intermetallic Pd$_{12}$Ag$_3$Cu (space group P4/mmm), Pd$_\text{Ag}^{0}$ defect (site 1 of 2), 32-atom cell, μ$_i$ = μ$_i$(pure element)
functional: r2SCAN+SOC
remark: doubtful: it includes the strain energy of another functional's geometry
ΔE$_f$: 0.16 eV

Na$_2$MgAlF$_7$ weberite, Vac$_\text{F}^{0}$ defect (next to 1 Al), 44-atom cell, μ$_i$ = μ$_i$(pure element)
functional: PBEsol
ΔE$_f$: 6.56 eV

ordered WSe$_{0.5}$Te$_{1.5}$, Te$_\text{Se}^{0}$ defect in a sheet, 36-atom cell, μ$_i$ = μ$_i$(pure element)
functional: HSE06
remark: doubtful: it includes the strain energy of another functional's geometry
ΔE$_f$: 0.62 eV

Au$_2$Cu$_2$SnSb (gold copper tin antimonide) (space group I4mm), Sn$_\text{Sb}^{0}$ defect, 30-atom cell, μ$_i$ = μ$_i$(pure element)
functional: HSE06
remark: doubtful: it includes the strain energy of another functional's geometry
ΔE$_f$: -0.13 eV

ordered Hf$_{0.5}$Ti$_{0.5}$V$_4$Si$_3$ (space group C2), Va$_\text{V}^{0}$ defect, 32-atom cell, μ$_i$ = μ$_i$(pure element)
functional: HSE06
remark: doubtful: it includes the strain energy of another functional's geometry
ΔE$_f$: 2.94 eV

intermetallic PtCuAl$_4$ (space group C2/m), Pt$_\text{Al}^{0}$ defect (next to 1 Cu and 3 Pt), 36-atom cell, μ$_i$ = μ$_i$(pure element)
functional: mBEEF
remark: doubtful: it includes the strain energy of another functional's geometry
ΔE$_f$: 0.72 eV

intermetallic Ba$_4$Zn$_3$ (space group R-3m), Vac$_\text{Zn}^{0}$ defect (8-fold site), supercell of 28 atoms, under zinc-rich conditions
functional: r2SCAN
ΔE$_f$: 0.58 eV

Fischer's salt (K$_3$CoN$_6$O$_{12}$), Vac$_\text{K}^{0}$ defect (site 1 of 2), 44-atom cell, μ$_i$ = μ$_i$(pure element)
functional: r2SCAN+rVV10
ΔE$_f$: 5.71 eV

intermetallic Ag$_3$Sn (space group I4/mmm), Vac$_\text{Sn}^{0}$ defect, supercell of 32 atoms, under silver-rich conditions
functional: r2SCAN
ΔE$_f$: 0.81 eV

intermetallic SrLa$_2$Ag$_2$Al$_7$ (space group C2/m), H$_\text{i}^{0}$ defect, 36-atom cell, μ$_i$ = μ$_i$(pure element)
functional: PBEsol
ΔE$_f$: -0.06 eV

LaZn2Al2 (space group I4/mmm), neutral Zn-on-La antisite, 25-atom cell, from the pure elements
functional: PBEsol
ΔE$_f$: 3.84 eV

ordered InP$_{0.25}$As$_{0.25}$Sb$_{0.5}$ (space group I-42m), Vac$_\text{As}^{0}$ defect, 32-atom cell, μ$_i$ = μ$_i$(pure element)
functional: AM05
remark: doubtful: it includes the strain energy of another functional's geometry
ΔE$_f$: 2.20 eV